Calculated properties

ZrTiVN₄ (Cmc2₁) | GFN1-xTB (tight binding) (remark: doubtful: it relaxed to a cell whose proportions differ from the given one's by over 8%) | energy of mixing ΔE_mix (reference states: ZrTi₂N₄ and ZrV₂N₄, both in space group Cmcm) -33.64 meV per atom